Simulation summary

## [V(C3H2O4)(H2O)4]⁺(aq), octahedral, triplet, ligand bound by 2 carboxyl O; ligand, in any protonation state: malonate
ωB97M-V/SMD//B3LYP-D4 with no outer waters results
HOMO energy: -9.993 eV
LUMO energy (may be a diffuse state): -0.664 eV
continuum solvation energy: -543.5 kJ/mol
dipole moment (about the center of mass): 26.76 D

## aqueous [Ti(H2PO4)(H2O)5]²⁺, octahedral, doublet, ligand bound by 1 phosphoryl O, protonated at phosphoryl O ×2; ligand, in any protonation state: phosphate
ωB97M-V/SMD//B3LYP-D4 with no outer waters results
HOMO energy: -9.498 eV
LUMO energy (may be a diffuse state): 0.135 eV
continuum solvation energy: -1100.8 kJ/mol
dipole moment (about the center of mass): 28.01 D

## aqueous-phase [V(C2H4O2)(OH)(H2O)4]2+, octahedral, triplet, ligand bound by 1 carboxyl O, protonated at carboxyl O; ligand, in any protonation state: acetate
ωB97M-V/SMD//B3LYP-D4 with no outer waters results
HOMO energy: -10.273 eV
LUMO energy (may be a diffuse state): -0.528 eV
continuum solvation energy: -885.1 kJ/mol
dipole moment (about the center of mass): 8.75 D

## TaO(C7H4O3)(OH)2(H2O)⁻ (aq), distorted octahedral, singlet, ligand bound by 1 carboxyl O and 1 phenolic O; ligand, in any protonation state: salicylate
ωB97M-V/SMD//B3LYP-D4 with no outer waters results
HOMO energy: -8.398 eV
LUMO energy (may be a diffuse state): 0.735 eV
continuum solvation energy: -336.8 kJ/mol
dipole moment (about the center of mass): 15.75 D

## aqueous [Te(C4H4O6)(OH)2], seesaw, singlet, ligand bound by 1 alcohol O and 1 carboxyl O, protonated at alcohol O and carboxyl O; ligand, in any protonation state: L-tartrate
ωB97M-V/SMD//B3LYP-D4 with no outer waters results
HOMO energy: -10.374 eV
LUMO energy (may be a diffuse state): -0.010 eV
continuum solvation energy: -169.0 kJ/mol
dipole moment: 11.31 D